DFT results

## SiH2Cl2 on Co/Si-terminated CoSi(100) in the presence of preadsorbed CH2CHCH2 (3.4 × 10¹⁴ cm⁻²), supercell area of 1.17 nm²
rev-vdW-DF2 results
remark: the layer rearranges into a higher form than its reference, and a lower one may exist; an adsorbed state may be short-lived; it may split as it lands
smallest bond length between Si of the adsorbate and Co of the surface: 2.19 angstrom
smallest bond length between H of the adsorbate and Co of the surface: 1.53 angstrom
smallest bond length between Cl of the adsorbate and Co of the surface: 2.42 angstrom
length of the longest Cl-Si bond within the adsorbed species: 2.27 angstrom
length of the longest Si-H bond within the adsorbed species: 1.88 angstrom